Computed values

crystal	symmetry	functional	formation energy per atom [eV/atom]
Pd<sub>6</sub>FeTa	P4/mmm, no. 123	r2SCAN	-0.3
Al<sub>8</sub>Mn<sub>4</sub>U	I4/mmm, no. 139	r2SCAN	-0.3
SnLiRbO<sub>2</sub>	C2/m, no. 12	r²SCAN+rVV10	-1.7
Ti<sub>4</sub>AlTe<sub>8</sub>	F-43m, no. 216	r²SCAN+rVV10	-0.8